According to r²SCAN+rVV10, the reaction OH* + HCOOH → O2CH* + H2O (surface group's replacement) on La₂O₃ (0001) (hexagonal, hydroxylated, 10.0 OH/nm²) (lateral cell area of 1.20 nm²) (remark: the product isn't quite the equation's) has a length of the new La-O bond in the product of 2.75 Å.